Computed values

When PtMn3N in No. 166 (ε_biax = +3% in the (10-10) plane, all other strains zero) is calculated with DFT-PBEsol (remark: doubtful), the energy relative to the unstrained structure is 22.75 meV atom⁻¹.